Calculations on Ga₂GeO₅ (Pnnm) with OFR2 (remark: doubtful: it includes the strain energy of another functional's geometry) yield a ΔEf of -1.84 eV atom⁻¹.